compound; symmetry; system; method; result
C2CaO6Sr; Pmc21, orthorhombic; (001)-plane biaxial strain: +2.25%; HSE06@PBE; theoretical smallest direct gap 6.899 eV
rocksalt AgCl; Fm-3m, cubic; (110)-plane biaxial strain: -3%; GFN1-xTB (tight binding); "energy relative to the unstrained cell 6.252 meV/atom; mean in-plane stress, positive in tension -1.550 GPa"